Calculated properties

Calculations on VScCl6 (C2/c) with r²SCAN+U+rVV10 yield an electron effective mass along the b axis of 5.3 mₑ and an electron effective mass along a of 5.5 mₑ.
Calculations on AuCs3Te2 (R-3c) with r²SCAN+rVV10 shifted to the HSE06 gap yield an index of refraction at 589 nm for light polarized perpendicular to the c-axis of 2.01 and a refractive index at 589 nm for light polarized along c of 2.47.
With DFT-r2SCAN, we obtain for Pt5Ta3 (P4/mmm) a Ta 5d PDOS per atom integrated over occupied states of 3.8, a barycentre of the filled part of the Ta 5d band referenced to the Fermi energy of -3.50 eV, a Pt 5d PDOS per atom integrated over occupied states of 8.8 and a barycentre of the filled part of the Pt 5d band referenced to the Fermi energy of -4.12 eV.
With DFT-r2SCAN, we obtain for Sn2Ni2Ba (C2/m) a density of electronic states at ε_F of 0.52 per eV per atom.
With r²SCAN shifted to the HSE06 gap, we obtain for CuCaO2 (Cmmm) an optical absorption edge at 1 μm⁻¹ (direct transitions only) of 3.47 eV, a computed offset of the absorption onset above the band gap of 0.59 eV, an optical absorption edge at 10 μm⁻¹ (direct transitions only) of 3.51 eV, a direct absorption coefficient at 589 nm of 0.00 per μm and a limiting efficiency of a 0.5-micrometre-thick solar cell based on the direct absorption spectrum of 1.2 %.
With DFT-r2SCAN, we obtain for In3ZnCo2Sc3 (P-6) a magnetic moment per atom of 0.1 μB/atom.
With DFT-r2SCAN, we obtain for SrCa2Mg2In2 (R-3m) a formation energy from the elements of -0.4 eV atom⁻¹.
With DFT-r2SCAN, we obtain for Y6SbO12 (R-3) a principal EFG component V_zz at the Y site of -7.68 ×10²¹ V/m², an electric field gradient asymmetry η at the yttrium nucleus of 0.50, a principal EFG component V_zz at the Sb site of 6.34 ×10²¹ V/m², an electric field gradient asymmetry η at the antimony nucleus of 0.00, a magnitude of e²qQ/h at the Sb site of 83.3 MHz and a highest nuclear quadrupole resonance frequency of antimony of 25.0 MHz.